Ga3AlO6 in R3
functional: PBEsol
volume: 9.4 Å³/atom

In6TeS5, sheet
functional: PBEsol
mean nearest-neighbour distance: 2.543 Å
distance between the outermost atomic planes: 5.502 Å
lattice parameter a: 6.752 Å
average distance d_avg from Te to the 3 nearest atoms: 2.795 Å
average distance d_avg from S to the 3 nearest atoms: 2.521 Å

η-AuSn4 in Ccce, (001) surface, 10.0 Å film
functional: LDA
density of states within about 0.2 eV of the Fermi energy: 0.459 states/eV per atom

alpha-quartz GeO2 in P3221, (0001) surface, 7.6 Å film
functional: HSE06
calculated smallest valence-to-conduction band gap at the same k-point: 4.466 eV
lab value: bulk GeO2 (hexagonal, quartz type, P3121): band gap 6.6 eV